- AsS$_6$Ta$_3$ [No. 173]: r2SCAN meta-GGA E$_{form}$ -0.99 eV per atom
- O$_8$Sn$_3$Zr [No. 18]: r2SCAN meta-GGA E$_{form}$ -2.30 eV per atom
- Pa$_3$Pt [No. 62]: r2SCAN meta-GGA E$_{form}$ -0.41 eV per atom
- Pt5Ag3 [R-3m]: BEEF-vdW E$_{form}$ -0.01 eV per atom